PBE0-D3(BJ)//ωB97X-D3(BJ) gives the gas-phase dissociative ionization e⁻ + Pd(allyl)H → Pd(allyl) + H⁺ + 2 e⁻ (remark: not checked against measurements) a minimum energy thermochemically required for the reaction at 0 K of 16.30 eV. B2GP-PLYP-D3(BJ)//ωB97X-D3(BJ) gives the gas-phase dissociative ionization e⁻ + SnH(vinyl) → Sn(vinyl) + H⁺ + 2 e⁻ (remark: not checked against measurements) a minimum energy thermochemically required for the reaction at 0 K of 16.10 eV. CCSD(T)//ωB97X-D3(BJ) predicts that the gas-phase dissociative ionization e⁻ + LaMeCl2 → LaCl2 + CH3⁺ + 2 e⁻ (remark: not checked against measurements) has a minimum energy thermochemically required for the reaction at 0 K of 12.57 eV. ωB97M-V//ωB97X-D3(BJ) gives the gas-phase dissociative electron attachment e⁻ + AlMe(NH2) → Al(NH2) + CH3⁻ (remark: not checked against measurements) a minimum energy thermochemically required for the reaction at 0 K of 1.47 eV. B2GP-PLYP-D3(BJ)//ωB97X-D3(BJ) predicts that the gas-phase dissociative ionization e⁻ + i-Si4H10 → SiH(SiH3)2 + SiH3⁺ + 2 e⁻ (remark: not checked against measurements) has a minimum energy thermochemically required for the reaction at 0 K of 11.13 eV. PBE0-D3(BJ)//ωB97X-D3(BJ) predicts that Cl⁻ production by DEA to gas-phase CdCl₂ with CdCl as the neutral fragment (remark: not checked against measurements) has a minimum energy thermochemically required for the reaction at 0 K of 0.32 eV. r2SCAN-D4//ωB97X-D3(BJ) gives F⁻ production by DEA to gas-phase RuF(CO)₃ with Ru(CO)₃ as the neutral fragment (remark: not checked against measurements) a minimum energy thermochemically required for the reaction at 0 K of 0.97 eV. r2SCAN-D4//ωB97X-D3(BJ) predicts that the gas-phase ion-pair formation e⁻ + InH3(CO) → InH3⁻ + CO⁺ + e⁻ (remark: not checked against measurements) has a minimum energy thermochemically required for the reaction at 0 K of 13.44 eV. B2GP-PLYP-D3(BJ)//ωB97X-D3(BJ) gives the Cl-loss channel forming Ir(CO)₃⁻ in DEA to gaseous IrCl(CO)₃ (remark: not checked against measurements) a minimum energy thermochemically required for the reaction at 0 K of 1.20 eV. B2GP-PLYP-D3(BJ)//ωB97X-D3(BJ) gives the gas-phase dissociative ionization e⁻ + WF6(SMe2) → WF6⁺ + Me2S + 2 e⁻ (remark: not checked against measurements) a minimum energy thermochemically required for the reaction at 0 K of 13.99 eV. PBE0-D3(BJ)//ωB97X-D3(BJ) predicts that the gas-phase dissociative ionization e⁻ + YCl2(NHMe) → YCl2 + NHMe⁺ (rearranged) + 2 e⁻ (remark: not checked against measurements) has a minimum energy thermochemically required for the reaction at 0 K of 9.98 eV. r2SCAN-D4//ωB97X-D3(BJ) predicts that the gas-phase dissociative electron attachment e⁻ + IF3 → IF2⁻ + F (remark: not checked against measurements) has a minimum energy thermochemically required for the reaction at 0 K of -0.87 eV. ωB97M-V//ωB97X-D3(BJ) gives the Br-loss channel forming MoBr⁻ in DEA to gaseous MoBr₂ (remark: not checked against measurements) a minimum energy thermochemically required for the reaction at 0 K of 1.98 eV. ωB97M-V//ωB97X-D3(BJ) predicts that the gas-phase ion-pair formation e⁻ + 1-C6H12 → CH3CH2CHCH2CHCH2⁺ + H⁻ + e⁻ (parent molecule: 1-hexene) (remark: not checked against measurements) has a minimum energy thermochemically required for the reaction at 0 K of 10.06 eV. r2SCAN-D4//ωB97X-D3(BJ) predicts that the gas-phase dissociative ionization e⁻ + TiCp(OMe)2 → Ti(OMe)2 + Cp⁺ + 2 e⁻ (remark: not checked against measurements) has a minimum energy thermochemically required for the reaction at 0 K of 12.19 eV. ωB97M-V//ωB97X-D3(BJ) predicts that the gas-phase dissociative ionization e⁻ + FeI(CO) → Fe(CO)⁺ + I + 2 e⁻ (remark: not checked against measurements; unsure, as CCSD(T) disagrees) has a minimum energy thermochemically required for the reaction at 0 K of 10.03 eV. CCSD(T)//ωB97X-D3(BJ) predicts that dissociative electron ionisation of an isolated Ru(CO)₂(PH₃) molecule into Ru(CO)₂⁺, neutral PH₃ and 2 outgoing electrons (remark: not checked against measurements) has a minimum energy thermochemically required for the reaction at 0 K of 9.06 eV. PBE0-D3(BJ)//ωB97X-D3(BJ) gives the gas-phase dissociative electron attachment e⁻ + GeMe4 → GeMe3 + CH3⁻ (remark: not checked against measurements) a minimum energy thermochemically required for the reaction at 0 K of 3.42 eV. r2SCAN-D4//ωB97X-D3(BJ) predicts that the gas-phase dissociative ionization e⁻ + AlH(NEtMe) → AlH⁺ + NEtMe + 2 e⁻ (remark: not checked against measurements) has a minimum energy thermochemically required for the reaction at 0 K of 10.61 eV. PBE0-D3(BJ)//ωB97X-D3(BJ) predicts that the ionizing collision of an electron with a free SbO molecule yielding Sb + O⁺ + 2e (remark: not checked against measurements) has a minimum energy thermochemically required for the reaction at 0 K of 17.84 eV. CCSD(T)//ωB97X-D3(BJ) gives the F-loss channel forming TaF(NH₂)⁻ in DEA to gaseous TaF₂(NH₂) (remark: not checked against measurements; a ground state's spin is unsure) a minimum energy thermochemically required for the reaction at 0 K of 5.76 eV. ωB97M-V//ωB97X-D3(BJ) gives the gas-phase EI fragmentation SiHClBrI + e⁻ → [SiHClI]⁺ + Br + 2e⁻ (remark: not checked against measurements) a minimum energy thermochemically required for the reaction at 0 K of 11.34 eV. B2GP-PLYP-D3(BJ)//ωB97X-D3(BJ) gives the gas-phase ion-pair formation e⁻ + PtMe2 → PtMe⁻ + CH3⁺ + e⁻ (remark: not checked against measurements) a minimum energy thermochemically required for the reaction at 0 K of 10.96 eV. r2SCAN-D4//ωB97X-D3(BJ) gives the gas-phase dissociative electron attachment e⁻ + BHMeCl → BHCl⁻ + CH3 (remark: not checked against measurements) a minimum energy thermochemically required for the reaction at 0 K of 3.75 eV.